{"formula": "amorphous In-Ga-Zn oxide (In:Ga:Zn = 1:1:4)", "case": "In atom (with a share of the trapped electrons; neighbours O at 2.10, 2.17, 2.25 and 2.38 Å; nearest metal In at 2.81 Å; 2.42 Å from the defect) at an O vacancy holding one H (charge -1; as H on metal; the missing O was bonded to 1 In, 1 Ga and 2 Zn; nearest metals Ga at 1.9 Å, Zn at 2.1 Å, In at 2.4 Å, Zn at 2.6 Å and In at 3.3 Å)", "xc": "r2SCAN meta-GGA", "remark": "such values missed their lab check, which had only other elements; a learned potential made the glass; it may ionize in a larger cell; metals trap two of the electrons, and in HSE06 such forms are almost never as stable as charge +1; the sign means little, as η is near 1", "quadrupole coupling C_Q of ¹¹⁵In [MHz]": 315, "field-gradient asymmetry η": 0.94}
{"formula": "MoSi2 thermal ALD using MoF5 first, SiHCl3 second and H2 third, on the Mo/Si-terminated tetragonal MoSi2(110) substrate", "case": "doses: 10 Pa for 2 s then 100 Pa for 10 s then 100 Pa for 10 s, with 5 s purges", "xc": "a mean-field microkinetic model on rev-vdW-DF2 (worse than guessing on published processes)", "remark": "this model missed its lab check; growth from the precursor alone may be false; some by-products' volatility is assumed; by-products leave only because the model's crowding weakens their binding; a dose's limit may be the assumed depth at some temperatures", "lowest temperature of the ALD window (scanned from 50 to 400 °C) [°C]": 50, "highest temperature of the ALD window (scanned from 50 to 400 °C) [°C]": 400}